Pd2GeSi [P4mm] was studied in HSE06, where its average DOS within approximately ±0.4 eV of the Fermi level equals 0.223 states/eV per atom.
Ag3Mg4Ge [R-3m] was studied in SevenNet-l3i5 (machine-learned potential), where its compression modulus equals 64 GPa.
The (001) surface of Pt2NiCu3 [I41/amd] (5.5 Å film) was studied in HSE06 (remark: doubtful), where its net spin moment equals 0.36 Bohr magnetons per atom.
A neutral Fe-site vacancy (V_Fe) (site 1 of 3) in Al4PtFe3 [P4/mmm] (32-atom cell) was studied in r²SCAN (remark: doubtful), where its average DOS within approximately ±0.4 eV of the Fermi level equals 0.485 states/eV per atom, its DOS spin polarization near E_F equals -19.29 %, its net magnetic moment of the simulation cell (spin only) equals 8.37 μB and its largest local spin magnetic moment μ_spin equals 2.427 μB.